{"compound": "monoclinic CsNaS4W", "space_group": "P2_1/m", "method": "r2SCAN+rVV10", "formation enthalpy [eV atom⁻¹]": -1.09}
{"compound": "orthorhombic AgLiTe2Tl2", "space_group": "Ibam", "method": "r2SCAN+rVV10", "formation enthalpy [eV atom⁻¹]": -0.48}
{"compound": "monoclinic CuS4TlU", "space_group": "P2_1/m", "method": "r²SCAN", "formation enthalpy [eV atom⁻¹]": -0.96}
{"compound": "tetragonal CuIrRh6", "space_group": "P4/mmm", "method": "r²SCAN", "formation enthalpy [eV atom⁻¹]": 0.02}